Computed values

Crystal, Symmetry, System, Functional, Remark, Result
gas-phase reaction SiH3(NEt2) + H2O → SiH3(OH) + HNEt2, -, -, transition-state theory on CCSD(T)//PBE0-D3(BJ), not checked against measurements; the barrier from the reactants' complex may be much higher, log10 of the pseudo-first-order rate constant in s⁻¹ at 100 Pa of co-reactant and 200 °C -6.3; log10 of the pseudo-first-order rate constant in s⁻¹ at 100 Pa of co-reactant and 300 °C -4.9; log10 of the pseudo-first-order rate constant in s⁻¹ at 100 Pa of co-reactant and 400 °C -3.9
RhCp(CO)2 adsorbed on Rh(111) precovered with 10.2 O per nm², -, 1.57 nm² cell, rev-vdW-DF2, this method missed its lab check on clean surfaces, adsorbate binding energy (negative = attractive) -2.29 eV
"SiH2Cl/C54-TiSi2(111) (Si termination, CH3CH(CH3)O precoverage 4.4 nm⁻²)", -, 1.36 nm² surface supercell, rev-vdW-DF2, the surface itself rearranges; the layer has a lower arrangement that the search missed; the search may have missed a lower arrangement of the layer, q_ads (Bader) -0.60 e; change in surface work function after adsorption 0.51 eV; ω_max of the adsorbate (harmonic) 2110 1/cm
amorphous InGaZnO4, -, "O atom (bonded to 2 In, 1 Ga and 1 Zn; 3.28 Å from the defect) at an O vacancy holding two H (charge +2; as one H on metal and a hydroxyl; the missing O was bonded to 2 Ga and 1 Zn; nearest metals Ga at 2.0 Å, Zn at 2.1 Å, Ga at 2.5 Å, Ga at 3.1 Å and In at 3.4 Å)", HSE06 on r2SCAN geometries, such values missed their lab check; a learned potential made the glass, C_Q (e²qQ/h) of ¹⁷O -2.61 MHz
CHC/Ru(10-15), -, 1.35 nm² surface supercell, RPBE//rev-vdW-DF2, "at best metastable in rev-vdW-DF2; a forced packing, past saturation", "adsorbate formation energy averaged over the layer, 11.8 nm⁻², with chemical potentials set by CH4(g) and H2(g) 3.49 eV"
a-Ga-Zn-O (Ga:Zn = 5:1) containing an Cl_i defect, -, "at a site where it rests at charge -1 as a chloride ion, with Cl bonded to Ga at 2.38 Å, Ga at 2.44 Å, Zn at 2.82 Å, Fermi level at the conduction band minimum, against ½Cl2", HSE06, a learned potential made the glass; not checked against measurements; one site in one model, formation energy at charge -1 -1.33 eV
bixbyite indium(III) oxide, Ia-3, "Si_{In}-O_{i}, charge +2, spin 1/2, on the In site with 6 O at a mean 2.19 Å, about C1 symmetry, nucleus: O with 1 O at 1.32 Å and 1 Si at 1.87 Å, part of the defect and with the most spin", PBEsol on HSE06 geometries, -, "isotropic ¹⁷O HFCC -21.4 MHz; axial component of the ¹⁷O hyperfine tensor, (A∥ − A_iso)/2 -74.2 MHz; atomic spin population (Voronoi partitioning) 0.420 electrons"
interstitial hydrogen near the interface between Si3N4 and Si(001), -, "d = 4.3 Å from interface 2 into a-Si3N4, bonding: 1 N (q = +1), 1 Si (q = -1)", HSE06, one site in one model; this method missed its lab check; includes rebonding, mass-weighted structural difference between the equilibrium geometries in charge states +1 and -1 7.3 amu^½ Å
OsOF2⁺ → O⁺ + OsF2 in the gas phase, -, -, ωB97M-V//ωB97X-D3(BJ), not checked against measurements, E_diss at 0 K 9.29 eV
α-cristobalite SiO2 (101) with silanol number αOH = 4.9 nm⁻² (single silanols), -, "O atom (in C4H12NO3Si; bonded to H and O; donating an H bond to O) of the adsorbed product of the step O-SiMe2(NMe2)* + O3 → O-SiMe(NMe2)(CH2-OOOH)* (earlier: SiMe2(NMe2)2 binds at O-H and loses NMe2 as HNMe2), coverage = 0.61/nm2", r2SCAN ΔSCF on r2SCAN+rVV10 geometries, "its lab check passed, but had no case like this; the product may have lower forms; less sure, as electrons probably drifted into a level that the hole pulls down", "binding energy Eb of the oxygen 1s level with respect to the vacuum level of the surface without adsorbates (calibrated to one measured line) 539.54 eV; XPS chemical shift of O 1s from the substrate component 1.56 eV; O 1s XPS shift due to final-state effects, measured from the substrate's own peak -0.08 eV"
amorphous In-Ga-Zn oxide (In:Ga:Zn = 1:3:6), -, "Zn atom (bonded to 5 O at 1.97 to 2.43 Å), defect-free, quenched sample 4", LAK on r2SCAN geometries, such values missed their lab check; a learned potential made the glass, ⁶⁷Zn NQCC (C_Q) 19.6 MHz
reaction W((CH3)3CN)2(N(CH3)2)* → W((CH3)3CN)2* + N(CH3)2* on Si-terminated tetragonal WSi2(112), -, -, harmonic transition-state theory on r2SCAN+rVV10//rev-vdW-DF2, "the same calculation in rev-vdW-DF2 missed its lab check on barriers; the barrier may be too low, as DFT didn't follow the whole path", "lg(k_fwd/s⁻¹) at 200 °C 9.8; lg(k_fwd/s⁻¹) at 300 °C 10.5; lg(k_fwd/s⁻¹) at 400 °C 11.0; 300 °C reverse rate constant per site at unit coverages, log10(k/s⁻¹) 2.7"
"free-standing Hf0.5Zr0.5O2 slab (parent phase: tetragonal P42/nmc, orientation: (101), cation layers: 6)", -, "indexed on a 3.6 × 3.6 × 5.2 Å cell, Hf and Zr in alternate planes, bare, doped with 2 Gd for Hf and 1 O vacancy per 45 Å² cell, dopants in the second cation layer", PBEsol on r2SCAN+rVV10 geometries, not checked against measurements, energy to dissolve cubic bixbyite Gd2O3 in the host and precipitate monoclinic HfO2 -0.747 eV per Gd; change in vacuum-level discontinuity on dopant incorporation (surface near the dopants minus remote surface) -1.08 eV
TaSi2, P6222, Pt on Si's site, r2SCAN, not checked against measurements, "formation energy relative to the most stable Pt site in the extreme Ta-rich limit, where a native defect has zero formation energy 0.00 eV; formation energy relative to the most stable Pt site in the extreme Si-rich limit, where a native defect has zero formation energy 2.70 eV; E_f − E_f,min for Pt sites at mid-range chemical potentials 0.00 eV"
W(110) (clean surface), -, "reaction [C2H5S]* + Hf(NMe2)4 → NMe2* + [C2H5S]Hf(NMe2)3 (Hf(NMe2)4 = tetrakis(dimethylamido)hafnium) at a full inhibitor layer of diethyl sulfide (bound by Et2S → C2H5S* + C2H5*; 2.7 per nm²), less one molecule per cell,, 1.48 nm² surface unit cell", optB88-vdW//r2SCAN+rVV10, not checked against measurements, "reaction energy before product desorption, relative to the separated reactants -0.21 eV; ΔE_rxn (separated reactants → separated products) 0.85 eV"
MoCl4* dissociation to MoCl3* + Cl* at the (321) surface of molybdenum, -, -, harmonic transition-state theory on rev-vdW-DF2, this method missed its lab check on barriers; it probably has a faster way to split; a reactant or product has no intact minimum; further bonds break past the saddle, "lg(k_fwd/s⁻¹) at 200 °C 11.8; lg(k_fwd/s⁻¹) at 300 °C 11.9; lg(k_fwd/s⁻¹) at 400 °C 12.0; log10 γ at 300 °C, γ = reaction probability per gas-surface collision 0.0"
alpha-Al2O3, R-3c, "interstitial O next to interstitial O, charge -1, spin 1/2, about C1 symmetry, nucleus: O with 3 Al at 1.82 to 1.92 Å and 1 O at 1.90 Å, part of the defect, 1.9 Å from the atom with the most spin", HSE06, this charge is never the stable one, spin-up minus spin-down p occupation in the atom's PAW sphere 0.391 electrons
gas-phase reaction Sr(OEt)2 → Sr(OEt) + OEt, -, -, a collision-limit estimate on PBE0-D3(BJ), not checked against measurements, log10 of the upper limit to the high-pressure-limit rate constant (s⁻¹) at 200 °C -21.0; log10 of the upper limit to the high-pressure-limit rate constant (s⁻¹) at 300 °C -14.1; log10 of the upper limit to the high-pressure-limit rate constant (s⁻¹) at 400 °C -9.3
gaseous La(SH)3⁺, -, "doublet, cation of: tris(sulfanyl)lanthanum", ωB97X-D3(BJ), -, shortest central atom–ligand distance d(La–S) 2.589 Å; longest La(center)–S(ligand) distance 2.736 Å; smallest S–La–S bond angle 61 deg; largest ∠S–La–S 103 deg
reaction TaBr5* + Al* → TaBr4* + AlBr* on Al-terminated Al3Ta(110), -, -, RPBE//rev-vdW-DF2, this method puts whole depositions too far uphill; the surface itself rearranges, ΔrE for separately adsorbed species -0.83 eV
gallium(III) arsenide, F-43m, "substitutional S on the As site at the As core of the undissociated 60° dislocation, Burgers vector 1/2⟨110⟩, line along ⟨110⟩, glide plane (111), core structure: glide set, with a 5/7 ring and a single period, one defect per 16.0 Å of line", HSE06 on r2SCAN geometries, "the same calculation in r2SCAN missed its lab check in Si; includes the potential of a charged line, which depends on the cell", binding energy to the dislocation in charge state +1 (positive = attractive) 0.61 eV
hafnium orthosilicate, I41/amd, "Sb_{Hf} defect, net charge -1 e", r2SCAN, "such values missed their lab check, which had only other elements", "initial-state Hf 4f core-level binding-energy shift relative to the perfect crystal, averaged over 4 atoms 3.6 Å from the defect center -0.36 eV"
"a-Si2N2O (NH2: 1.7 nm⁻², OH: 3.4 nm⁻², NH: 3.4 nm⁻²)", -, "reaction N-H* + Ru(EtCp)2 → N-Ru(EtCp)* + EtCpH (Ru(EtCp)2 = bis(ethylcyclopentadienyl)ruthenium), in-plane cell area 1.18 nm², pressure of the gas 10 Pa", transition-state theory on ωB97M-V//r2SCAN+rVV10, r2SCAN+rVV10 missed its lab check on sticking probabilities; its edge-sharing tetrahedra may be unusually reactive; one patch of a glass that a learned potential made; the slab has a lower form; with estimated vibrations, Arrhenius activation energy for reaction from the adsorbed state (250 °C) 2.50 eV; decadic logarithm of the rate coefficient in s⁻¹ for reaction out of the adsorbed state at 250 °C -12.1; log10(k_−1/s⁻¹) for the reverse step at 250 °C 7.2; log10 of the fraction of impinging molecules that react at 250 °C -20.6
"AlN, layered hexagonal, buckling suppressed by constraint, cation-site dopants Mg (25%) and Ta (12.5%)", -, "lattice-matched in plane to wurtzite (0001), biaxially strained by 0%, one SQS supercell (Al30Mg12Ta6N48)", LDA, the same calculation in HSE06 missed its lab check, calculated electronic band gap (counting any defect levels) 0.61 eV